Computed values

monoclinic HfO₂ (P2₁/c), Feᵢ, charge -1, spin 1/2, about C1 symmetry, nucleus: O with 1 Fe at 2.02 Å and 3 Hf at 2.11 to 2.15 Å, 2.02 Å from the atom with the most spin
functional: r2SCAN on HSE06 geometries
oxygen-17 quadrupole coupling constant (QCC): -1.63 MHz
Voronoi spin population of the atom: 0.010 electrons

α-quartz SiO2 (P3221), B on Si's site next to Ge on Si's site, charge +1, spin 1, about C1 symmetry, nucleus: O with 1 B at 1.41 Å and 1 Si at 1.66 Å, 2.2 Å from the atom with the most spin
functional: r2SCAN on HSE06 geometries
remark: HSE06, which gave the structure, may spread the hole too far
oxygen-17 quadrupole coupling constant (QCC): 5.50 MHz
Voronoi spin population of the atom: 0.325 electrons